r²SCAN predicts that monoclinic Cs3HoF6 (cesium holmium fluoride) in No. 12 has a ΔHf of -3.58 eV per atom. r2SCAN+rVV10 gives Y2SnSe4 in C2/m a mean net atomic charge of Y from Bader analysis of 1.95 e, a mean net atomic charge of Sn from Bader analysis of 1.01 e and a mean net atomic charge of Se from Bader analysis of -1.23 e. r²SCAN predicts that orthorhombic intermetallic ZrTiMo in No. 74 has a spectral reflectance R(λ) at 450 nm of 61 %, a spectral reflectance R(λ) at 550 nm of 63 %, a spectral reflectance R(λ) at 633 nm of 59 % and a spectral reflectance R(λ) at 650 nm of 59 %. r2SCAN+rVV10 gives rhombohedral Zn2P2S6 in No. 148 a 3d orbital population per Zn atom (occupied states) of 10, a centroid of the occupied Zn 3d PDOS (E_VBM = 0) of -6.29 eV, a 3p orbital population per P atom (occupied states) of 2.9, a 3p orbital population per S atom (occupied states) of 4.7 and a centroid of the occupied S 3p PDOS (E_VBM = 0) of -2.79 eV. r²SCAN gives rhombohedral intermetallic Pt3Zn4 in No. 166 an ε2 at 0.5 eV excluding the intraband (Drude) term of 65, an ε2 at 0.75 eV excluding the intraband (Drude) term of 65, an ε2 at 1 eV excluding the intraband (Drude) term of 31, an ε2 at 1.25 eV excluding the intraband (Drude) term of 20, an ε2 at 1.5 eV excluding the intraband (Drude) term of 14 and an ε2 at 2 eV excluding the intraband (Drude) term of 14. HSE predicts that Mg4MnSe5 in I-4 has a computed minimum direct band gap of 3.35 eV. r²SCAN gives trigonal intermetallic Ca2MgAu3 in No. 164 a Vzz at the Mg nucleus of -0.41 ×10²¹ V/m², a magnesium electric field gradient (EFG) asymmetry parameter of 0.00, a modulus of the magnesium nuclear quadrupole coupling e²Qq/h of 1.97 MHz and a highest ν_NQR(Mg) of 0.590 MHz. r²SCAN gives monoclinic HfCu2SeS2 in No. 12 a minimum Cu–S interatomic distance of 2.28 angstrom, a minimum Cu–Se interatomic distance of 2.38 angstrom and a minimum Hf–S interatomic distance of 2.42 angstrom. r²SCAN predicts that orthorhombic NaLiPdSe2 (sodium lithium palladium selenide) in No. 36 has a ΔHf of -0.95 eV per atom. r2SCAN+rVV10 gives hexagonal Rb3Se2S in No. 189 an effective mass of electrons in the (001) plane of 2.1 m_0 and an electron effective mass along c of 0.16 m_0. r²SCAN predicts that orthorhombic Ca3Pt4Ge4 (calcium platinum germanide) in No. 71 has an ε2 at 3 eV excluding the intraband (Drude) term of 6.8 and an ε2 at 5 eV excluding the intraband (Drude) term of 6.8. r²SCAN predicts that orthorhombic PdSi2P3 in No. 44 has a shear modulus μ of 55.2 GPa, a modulus of elasticity of 142 GPa, a lateral contraction ratio ν of 0.28, a mass density of 3.86 g/cc, a bulk modulus (K) of 109 GPa and an elastic anisotropy (universal index) of 0.65. r²SCAN gives tetragonal Nb2GeSiSb2 in No. 115 a Fermi-level density of states of 0.17 per eV per atom. r²SCAN gives BaPd2Al2 in I4/mmm an unscreened intraband plasma energy of 5.28 eV, a minimum Drude plasma frequency over polarization directions of 3.40 eV, a lowest plasmon excitation energy of 10.38 eV, a plasmonic quality factor −ε1/ε2 at 633 nm of 1.3, a solar absorptivity of the opaque material of 29 % and a VLT (10 nm film) of 39 %. r2SCAN+rVV10 predicts that tetragonal La5Bi4As (lanthanum bismuth arsenide) in No. 139 has a mean net atomic charge of La from Bader analysis of 1.58 e, a mean net atomic charge of Bi from Bader analysis of -1.54 e and a mean net atomic charge of As from Bader analysis of -1.73 e. r²SCAN predicts that orthorhombic intermetallic SrCu3In3 in No. 59 has a Fermi-level density of states of 0.31 per eV per atom.